Hf4 N4 V1 in I4/m, (110) surface, slab thickness = 14.6 Å by DFT (PBEsol) => density of states within about 0.2 eV of the Fermi level 0.459 states/eV per atom
C3 Hf8 N4 in C2/m, Ge substituting for C (site 1 of 2), substitution level 1/6 by OFR2 (remark: doubtful: it includes the strain energy of another functional's geometry) => substitution energy 4.3 eV
Li2HOCl in P4mm, sheet, 1 layer by DFT (LDA) (remark: doubtful) => electron affinity 5.2 eV
Bi1 Sb3 Te6 in P2_1/m by MACE-MPA-0 (machine-learned potential) (remark: doubtful: it relaxed to a cell whose proportions differ from the given one's by over 8%) => volume 37 Å³ per atom
Cu2 S3 Sn1 in Cmc2_1, (100) surface, slab thickness = 11.4 Å by hybrid DFT (HSE06) => calculated band gap 1.3 eV
C3 In2 N3 Zr8 in P-3m1, neutral In monovacancy, periodic cell with 48 atoms by r2SCAN+D3(BJ) => density of states within about 0.4 eV of the Fermi level 0.328 states/eV per atom
C2 Mo1 W1 in Imm2, (100) surface, slab thickness = 5.8 Å by DFT (PBEsol) => density of states within about 0.2 eV of the Fermi level 0.560 states/eV per atom
B2 Ca1 Pt6 in P6/mmm by hybrid DFT (HSE06) => density of states within about 0.2 eV of the Fermi level 0.242 states/eV per atom
Pt1 Se2 Te2 Zr1 in P3m1, neutral Se monovacancy (site 3 of 4), periodic cell with 36 atoms by DFT (r2SCAN) => density of states within about 0.4 eV of the Fermi level 0.397 states/eV per atom
orthorhombic MnAl6, Au substituting for Al (site 1 of 3), substitution level 1/24 by DFT (r2SCAN) => lattice constant a 7.492 Å, lattice constant b 6.391 Å, lattice constant c 8.796 Å, mean distance from the doped site to its 11 nearest neighbours 2.747 Å, change in volume per atom 0.666 %
Nb6 Ta2 Ti1 in C2/m by DFT (r2SCAN) => shortest distance between two atoms 2.791 Å
Mo3 Se7 Ta1 Te1 in P3m1 by SG4 => density of states within about 0.4 eV of the Fermi level 0.248 states/eV per atom
Ir1 Sr1 Zn2 in R-3m, (11-20) surface, slab thickness = 8.6 Å by PET-OMAD-S (machine-learned potential) => surface energy 1.1 J/m²
Ba1 O3 Sr2 in Immm, (100) surface, slab thickness = 5.5 Å by rigid-ion Morse (force field) => surface energy 1.1 J/m²
Ag2 Al3 in P-3m1 by optB88-vdW => calculated band gap 0.0 eV
Ag1 Al1 Te2, (010)-oriented film, approximately 9 Å thick, {110} in cubic notation by DFT (PBEsol) => calculated smallest direct gap 0.693 eV